Compound & System & Functional & Centre-to-ligand C–H distance [Å] & Centre-to-ligand C–F distance [Å] & F–C–F angle [°] & F-C-H bond angle [°] & H–C–H angle [°] \\
\hline
gaseous CH2F2 & name: difluoromethane & ωB97X-D3(BJ) & 1.093 & 1.360 & 109 & 109 & 113 \\